1. YTh4CdAs4 (I4/m): r2SCAN meta-GGA calculated density 8.63 g/cm^3, decomposition energy ΔEd (compound minus competing phases) 101 meV/atom, cohesive energy Ec 5.31 eV/atom, total density of states (TDOS) at EF 0.48 per eV per atom
2. orthorhombic Bi₂O₂(SO₃) (Pnma): r²SCAN+rVV10 calculated density 7.90 g/cm^3, decomposition energy ΔEd (compound minus competing phases) 103 meV/atom, cohesive energy Ec 4.18 eV/atom
3. Ti4NbAl (P3m1): r2SCAN meta-GGA calculated density 5.06 g/cm^3, decomposition energy ΔEd (compound minus competing phases) 57 meV/atom, cohesive energy Ec 4.94 eV/atom, total density of states (TDOS) at EF 0.59 per eV per atom
4. hexagonal HfMn₂Be₃ (P6/mmm), spin polarization neglected: r2SCAN meta-GGA calculated density 7.72 g/cm^3, cohesive energy Ec 3.92 eV/atom, total density of states (TDOS) at EF 1.11 per eV per atom
5. BaMnTaO5 (C2/m): r²SCAN+U calculated density 7.34 g/cm^3, decomposition energy ΔEd (compound minus competing phases) 101 meV/atom
6. ZrV2O6 (Pbca): r²SCAN+U calculated density 5.07 g/cm^3, decomposition energy ΔEd (compound minus competing phases) 30 meV/atom
7. Sc4MgSi2 (C2/m): r2SCAN meta-GGA calculated density 2.92 g/cm^3, decomposition energy ΔEd (compound minus competing phases) 148 meV/atom, cohesive energy Ec 4.36 eV/atom, total density of states (TDOS) at EF 0.56 per eV per atom
8. MgZn2Be2Te5 (R3m): r²SCAN+rVV10 calculated density 5.03 g/cm^3, cohesive energy Ec 3.10 eV/atom
9. β-InSe: r²SCAN+rVV10 calculated density 5.44 g/cm^3, decomposition energy ΔEd (compound minus competing phases) -41 meV/atom, cohesive energy Ec 3.33 eV/atom; vs measured: density = 5.55 g/cm³ (hexagonal)
10. trigonal Zn₁₀W₃O₁₆ (P3), spin polarization neglected: r2SCAN meta-GGA calculated density 6.67 g/cm^3, cohesive energy Ec 4.53 eV/atom
11. SnO2 (I4/m): r2SCAN meta-GGA calculated density 5.53 g/cm^3, decomposition energy ΔEd (compound minus competing phases) 107 meV/atom, cohesive energy Ec 4.74 eV/atom; vs measured: SnO2 (P42/mnm): cohesive energy = 330 kcal/mol (atomization energy per formula unit); SnO2 (tetragonal, hexagonal or orthorhombic): density = 6.95 g/cm³
12. CdCo3S4 (P3m1): r²SCAN+rVV10 calculated density 4.43 g/cm^3, decomposition energy ΔEd (compound minus competing phases) 70 meV/atom, cohesive energy Ec 4.07 eV/atom